First-principles data

Task: estimate the PET-MAD-S 1.6 (machine-learned potential) result for a free-standing 2D crystal of PbZnTe₂ (biaxial strain ε∥ = +0.5%) (remark: without LO-TO splitting).
Answer: top zone-centre optical mode 207 cm-1

Task: estimate the GFN1-xTB (tight binding) result for Ge₅Si (P3̄m1, no. 164) ((0001) biaxial strain, ε = -2%).
Answer: ΔE vs. the undeformed cell 8.956 meV/atom and average in-plane stress (σxx + σyy)/2 (tensile > 0) -3.078 GPa

Q: What does WC give for hcp Co (remark: doubtful)?
A: The average Fermi velocity is 3.463 10⁵ m/s.

Task: estimate the DFT-r2SCAN result for LiCr₃O₆ (P2, no. 3).
Answer: magnetization M 0.7 μ_B/atom

Measurements on unstrained MnO (NaCl type, rhombohedrally distorted, R-3m) find an ordered moment of 4.7 μB (for Mn).
Q: What does DFT-PBE give for MnO (R-3m) (-1% biaxial strain in the (0001) plane) (remark: doubtful: differences from other cells or methods may come from unequal k-meshes, smearings or other settings)?
A: The maximum atom-resolved spin moment is 4.048 μB.

Q: What does DFT-PBEsol give for Al4Ga3P5As2 (R3m)?
A: The formation energy per atom is -0.5 eV atom⁻¹.

In the lab, unstrained CoAl (CsCl type, Pm-3m) shows a bulk modulus of 162 GPa.
Task: estimate the DFT-PBE result for CoAl (Pm-3m) (on the lattice of RuAl).
Answer: compression modulus 81 GPa

Q: What does DFT-PBEsol give for ScAlN₂ (P4/mmm, no. 123)?
A: The cell parameter a is 3.034 Å, the unit cell dimension c is 4.310 Å, the density is 4.185 g/cm³, the mean nearest-neighbour distance is 2.145 Å, the minimum distance from Sc to its nearest neighbors is 2.145 Å and the longest Sc–neighbour distance in the first coordination sphere is 2.155 Å.